Crystal, Space group, Theory, Calculated energy gap [eV]
ScAlZrSe5, Pm, r²SCAN+rVV10, 0.69